Cs3Ir2H9 (P6_3/mmc) by r2SCAN meta-GGA => electron mass (in the ab plane) 4.0 m_e, electron mass (along c) 0.90 m_e